K2MgSnS4 (I-42m) / DFT (PBEsol) / total (electronic + ionic) dielectric constant 8.4
K2TlVSe4 (I-42m) / DFT (PBEsol) (remark: doubtful) / total (electronic + ionic) dielectric constant 14.5
Cs3RbBr4F4 (Amm2) / DFT (PBEsol) / total (electronic + ionic) dielectric constant 10.2
NaLi3H12Si8O24 (P1) / r2SCAN meta-GGA / total (electronic + ionic) dielectric constant 5.4
Mg2PbF6 (P-31m) / DFT (PBEsol) / total (electronic + ionic) dielectric constant 8.9
rhombohedral CaUO4 / DFT (PBEsol) / total (electronic + ionic) dielectric constant 19.0
KAuCl2 (P63/mmc) / DFT (PBEsol) / total (electronic + ionic) dielectric constant 3.8
LaAgMo2O8 (I-4) / DFT (PBEsol) / total (electronic + ionic) dielectric constant 14.2
Li4CuCl5 (R3m) / DFT (PBEsol) / total (electronic + ionic) dielectric constant 5.0
Rb2TeSeS4 (P1) / DFT (PBEsol) / total (electronic + ionic) dielectric constant 17.7
Lu3ScC2F4 (Cm) / DFT (PBEsol) (remark: doubtful) / total (electronic + ionic) dielectric constant 28.1
CsSrCaO6I (R3) / DFT (PBEsol) / total (electronic + ionic) dielectric constant 9.4
NaLiTiF6 (P312) / DFT (PBEsol) / total (electronic + ionic) dielectric constant 10.7
ZrPbO4 (I41md) / DFT (PBEsol) (remark: doubtful) / total (electronic + ionic) dielectric constant 30.1
Cu3AgGa4O8 (R-3m) / DFT (PBEsol) (remark: doubtful) / total (electronic + ionic) dielectric constant 11.0
K3NbO2S2 (Fmm2) / DFT (PBEsol) / total (electronic + ionic) dielectric constant 6.5